compound, system, method, remark, result
amorphous ternary oxide containing gallium and zinc in a mole ratio of 1 to 1, "O atom (bonded to 1 Ga and 2 Zn at 1.83 to 1.96 Å), non-defective cell, melt-quench realization 2", r²SCAN with semicore states, such values missed their lab check; a learned potential made the glass, C_Q (e²qQ/h) of ¹⁷O 5.50 MHz
a-In–Ga–Zn–O with cation ratio In:Ga:Zn = 2:1:1, "O atom (bonded to 4 In at 2.10 to 2.28 Å), non-defective cell, melt-quench realization 4", r²SCAN with semicore states, such values missed their lab check; a learned potential made the glass, C_Q (e²qQ/h) of ¹⁷O 3.71 MHz
low-density amorphous structure of InGaZnO4 at 5.53 grams per cubic centimetre, "O atom (bonded to 1 In, 1 Ga and 1 Zn; 3.84 Å from the defect) at interstitial H (charge -1; as a hydroxyl; nearest metals Zn at 2.4 Å, Zn at 2.4 Å, Ga at 2.5 Å, In at 2.9 Å and Ga at 2.9 Å)", r2SCAN, "such values missed their lab check; a learned potential made the glass; metals trap two of the electrons, and in HSE06 such forms are almost never as stable as charge +1; includes a lasting rearrangement of the glass", C_Q (e²qQ/h) of ¹⁷O 5.33 MHz; asymmetry parameter of the nuclear quadrupole interaction 0.59
amorphous ternary oxide containing indium and zinc in a mole ratio of 1 to 1, "O atom (bonded to 1 In and 3 Zn at 1.91 to 2.23 Å), non-defective cell, melt-quench realization 4", LAK on r²SCAN geometries, such values missed their lab check; a learned potential made the glass, C_Q (e²qQ/h) of ¹⁷O 2.83 MHz
a-In–Ga–Zn–O with cation ratio In:Ga:Zn = 3:1:2, "O atom (bonded to 2 In and 2 Zn at 1.96 to 2.31 Å), non-defective cell, melt-quench realization 1", LAK on r²SCAN geometries, "such values missed their lab check; a learned potential made the glass; the sign means little, as η is near 1", C_Q (e²qQ/h) of ¹⁷O 2.99 MHz
amorphous In-Ga-Zn oxide (In:Ga:Zn = 2:2:1), "O atom (bonded to 3 In; 3.27 Å from the defect) at interstitial H (charge -1; as a hydroxyl; nearest metals Zn at 2.4 Å, In at 2.7 Å, In at 2.8 Å, Ga at 2.9 Å and In at 3.1 Å)", LAK on r²SCAN geometries, "such values missed their lab check; a learned potential made the glass; metals trap two of the electrons, and in HSE06 such forms are almost never as stable as charge +1", C_Q (e²qQ/h) of ¹⁷O 3.85 MHz
amorphous ternary oxide containing indium and gallium in a mole ratio of 1 to 1, "O atom (bonded to 2 In and 1 Ga; 2.46 Å from the defect) at an O vacancy holding one H (charge -1; as H on metal; the missing O was bonded to 1 In and 2 Ga; nearest metals In at 1.5 Å, Ga at 1.7 Å, Ga at 2.7 Å, Ga at 3.5 Å and In at 3.7 Å)", r2SCAN, "such values missed their lab check; a learned potential made the glass; metals trap two of the electrons, and in HSE06 such forms are almost never as stable as charge +1", C_Q (e²qQ/h) of ¹⁷O 4.50 MHz; asymmetry parameter of the nuclear quadrupole interaction 0.67
amorphous In-Ga oxide (In:Ga = 3:1), "O atom (bonded to 3 Ga; 3.56 Å from the defect) at interstitial H (charge -1; as H on metal; nearest metals Ga at 1.7 Å, In at 1.7 Å, Ga at 2.6 Å, In at 2.9 Å and In at 3.4 Å)", r2SCAN, such values missed their lab check; a learned potential made the glass; usually not the lowest form at this charge; includes a lasting rearrangement of the glass, C_Q (e²qQ/h) of ¹⁷O 3.74 MHz; asymmetry parameter of the nuclear quadrupole interaction 0.78
a-In–Ga–Zn–O with cation ratio In:Ga:Zn = 3:1:1, "O atom (bonded to 4 In; 2.83 Å from the defect) at an O vacancy (charge 0; the missing O was bonded to 3 In; nearest metals In at 1.7 Å, In at 2.0 Å, In at 2.6 Å, Zn at 3.3 Å and In at 3.6 Å)", HSE06 on r²SCAN geometries, such values missed their lab check; a learned potential made the glass, C_Q (e²qQ/h) of ¹⁷O 3.82 MHz
amorphous In-Ga-Zn oxide (In:Ga:Zn = 1:1:2), "O atom (bonded to 2 Ga and 1 Zn; 3.98 Å from the defect) at interstitial H (charge -1; as H on metal; nearest metals Zn at 1.7 Å, Zn at 1.7 Å, Ga at 2.5 Å, Zn at 3.0 Å and Ga at 3.2 Å)", r2SCAN, such values missed their lab check; a learned potential made the glass; usually not the lowest form at this charge, C_Q (e²qQ/h) of ¹⁷O 4.15 MHz; asymmetry parameter of the nuclear quadrupole interaction 0.15
a-In–Ga–Zn–O with cation ratio In:Ga:Zn = 1:3:6, "O atom (bonded to 1 Ga and 3 Zn; 3.76 Å from the defect) at interstitial H (charge +1; as a hydroxyl; nearest metals Ga at 2.4 Å, In at 2.6 Å, In at 2.6 Å, Zn at 2.7 Å and Zn at 2.9 Å)", r2SCAN, such values missed their lab check; a learned potential made the glass, C_Q (e²qQ/h) of ¹⁷O -2.25 MHz; asymmetry parameter of the nuclear quadrupole interaction 0.59
amorphous ternary oxide containing indium and zinc in a mole ratio of 1 to 5, "O atom (bonded to 1 In and 3 Zn at 1.96 to 2.09 Å), non-defective cell, melt-quench realization 1", HSE06 on r²SCAN geometries, such values missed their lab check; a learned potential made the glass, C_Q (e²qQ/h) of ¹⁷O -2.14 MHz